First-principles data

## Ni3Si (Pm-3m), Ar trapped at a vacancy of Ni
r²SCAN+rVV10 on rescaled r²SCAN geometries results
remark: not checked against measurements; the lowest interstitial has a host atom off its site, which may take a high barrier to reach; in the undisturbed crystal it would dissolve less, bind to vacancies more strongly and perhaps move faster; the small cell strains the interstitial, raising its energy
log10 of the vacancy-to-host-atom ratio at which half of the argon is trapped at 100 °C: -65.2
log10 of the vacancy-to-host-atom ratio at which half of the argon is trapped at 400 °C: -35.8
log10 of the vacancy-to-host-atom ratio at which half of the argon is trapped at 800 °C: -22.2

## Ta2N (P-31m), Ar trapped at a vacancy of N, the lowest of the inequivalent N sites
r²SCAN+rVV10 on rescaled r²SCAN geometries results
remark: not checked against measurements; the lowest interstitial has a host atom off its site, which may take a high barrier to reach; in the undisturbed crystal it would dissolve less, bind to vacancies more strongly and perhaps move faster
log10 of the vacancy-to-host-atom ratio at which half of the argon is trapped at 100 °C: -16.9
log10 of the vacancy-to-host-atom ratio at which half of the argon is trapped at 400 °C: -9.7
log10 of the vacancy-to-host-atom ratio at which half of the argon is trapped at 800 °C: -6.3